vacancy-ordered double perovskite cesium titanium(IV) bromide by G₀W₀@r²SCAN → excess of the least direct gap over the band gap by G0W0 from r2SCAN 0.02 eV
double perovskite Ba2MgMoO6 by G₀W₀@r²SCAN → excess of the least direct gap over the band gap by G0W0 from r2SCAN 0.06 eV
lanthanum sesquisulfide (La2S3) (space group Pnma, orthorhombic), start: r²SCAN by G₀W₀@r²SCAN → excess of the least direct gap over the band gap by G0W0 from r2SCAN 0.00 eV